hybrid DFT (HSE06) run on GaN (gallium nitride), defect pair of a missing N atom and Fe replacing Ga (VN–FeGa), in its lowest form at each charge (remark: its two charges lie on unlike sites or axes; not checked against measurements) finished: ε(0/+1) − E_v = 1.50 eV, pressure coefficient of the (+1/0) transition level relative to the valence band maximum = -8 meV/GPa, pressure coefficient of E_C − ε(+1/0) = 46 meV/GPa
LAK on r2SCAN geometries run on a-In–Ga–Zn–O with cation ratio In:Ga:Zn = 1:3:2, O atom (bonded to 2 Ga and 1 Zn; 3.08 Å from the defect) at an O vacancy holding two H (charge +2; as one H on metal and a hydroxyl; the missing O was bonded to 2 Ga and 2 Zn; nearest metals Zn at 1.5 Å, Ga at 1.9 Å, Zn at 2.2 Å, Ga at 2.3 Å and Ga at 3.3 Å) (remark: such values missed their lab check; a learned potential made the glass) finished: C_Q (e²qQ/h) of ¹⁷O = 4.71 MHz
hybrid DFT (HSE06) run on Si2N2O in Cmc21, N on O's site next to O on N's site, charge +1, spin 1/2, about C1 symmetry, nucleus: N with 3 Si at 1.72 Å, 2.68 Å from the atom with the most spin finished: p-orbital spin population in the atom's PAW sphere = 0.041 electrons
G0W0@ωB97X-D3(BJ)//ωB97X-D3(BJ) run on gaseous GaMe2(CH2Ph), name: (benzyl)dimethylgallium (remark: not checked against measurements) finished: binding energy of occupied level 8 counted down from the HOMO, degenerate levels counted once = 13.7 eV, binding energy of occupied level 9 counted down from the HOMO, degenerate levels counted once = 13.8 eV, binding energy of occupied level 10 counted down from the HOMO, degenerate levels counted once = 13.9 eV, binding energy of occupied level 11 counted down from the HOMO, degenerate levels counted once = 14.2 eV, binding energy of occupied level 12 counted down from the HOMO, degenerate levels counted once = 14.3 eV, binding energy of occupied level 13 counted down from the HOMO, degenerate levels counted once = 15.4 eV
PBEsol on HSE06 geometries run on monoclinic HfO2 in P21/c, No. 14, defect pair of S replacing O and Ba replacing Hf (SO–BaHf), charge -1, spin 1/2, on the O site with 3 Hf at a mean 2.08 Å, about C1 symmetry, nucleus: O with 3 Hf at 2.06 to 2.25 Å and 1 S at 2.31 Å, 2.31 Å from the atom with the most spin (remark: this charge is never the stable one) finished: isotropic part of the ¹⁷O hyperfine tensor = -42.2 MHz, ¹⁷O anisotropic hfi parameter (A∥ − a)/2 = -43.3 MHz, ¹⁷O NQCC = -2.85 MHz, Voronoi spin population of the atom = 0.270 electrons
hybrid DFT (HSE06) run on missing Si atom close to the Al2O3/Si(001) heterointerface, 1.8 Å into the Si from interface 2, the lower (001) face of Si against Al2O3, at a site bonded to 4 Si (remark: one site in one model; one charge is only metastable; the defect moves or rebonds away from this site; includes a wider rearrangement of the stack; not converged with the cell's size; this method missed its lab check; includes rebonding) finished: ΔQ (+2/0) = 17.0 amu^½ Å
rev-vdW-DF2 run on NH3* → NH2* + H* on Ir(211) already carrying 1.8 × 10¹⁴ CH2CHCH2/cm², 1.09 nm² cell (remark: this method missed its lab check on clean surfaces' barriers) finished: intrinsic activation energy of the surface step, from the adsorbed reactant = 0.93 eV, transition-state energy relative to the separately adsorbed products = 1.62 eV, transition-state destabilisation relative to the clean surface, both energies referenced to the gas (positive = less stable) = 0.33 eV
r2SCAN ΔSCF on r2SCAN+rVV10 geometries run on adsorbate-free Pt (111) facet, Al atom (in C4H10AlO; bonded to O and C, and to 2 Pt of the surface) of the adsorbed product of the step AlMe2(OiPr) → AlMe(OiPr)* + Me*, coverage 0.94 per nm² (remark: its lab check passed, but had no case like this; the program warned about the relaxation's electronic state; its calibration, in a metal, may not carry over; the product may have lower forms) finished: Al 2p3/2 binding energy (referenced to the Fermi level, calibrated to one measured line) = 72.41 eV
HSE06-D3(BJ) on r2SCAN+rVV10 geometries run on one Cl atom on free-standing graphene with a divacancy whose 4 rim atoms each carry one H, at the transition state for passing through finished: total m_spin = 1 Bohr magnetons
DFT (r2SCAN) run on interphase-boundary diffusion of Al along coincidence-matched Mo(110)/Ti-terminated TiN(111), matched at 14:13 surface cells, rotated by 0.8°, TiN strained by 0.2% and -2.7% (remark: this method missed its lab check; an idealized interface) finished: diffusion activation energy along [-111], including any defect formation = 4.18 eV, diffusion activation energy along [1-12], including any defect formation = 4.18 eV
r2SCAN with semicore states run on amorphous Ga-Zn mixed oxide with a molar Ga-to-Zn ratio of 1:2, Zn atom (bonded to 4 O at 1.92 to 2.10 Å) (the higher in coupling of 2 such), defect-free, quenched sample 6 (remark: such values missed their lab check; a learned potential made the glass) finished: ⁶⁷Zn quadrupolar coupling constant C_Q = 19.5 MHz
r2SCAN on HSE06 geometries run on bixbyite In2O3 in Ia-3, Br on O's site, charge +2, spin 1/2, about C1 symmetry, nucleus: In with 6 O at 2.13 to 2.28 Å, 2.28 Å from the atom with the most spin (remark: the isotropic part lacks core polarization) finished: isotropic hyperfine coupling constant a_iso for ¹¹⁵In = -56.6 MHz, ¹¹⁵In anisotropic HF coupling A_aniso (A∥ = A_iso + 2A_aniso) = -1.91 MHz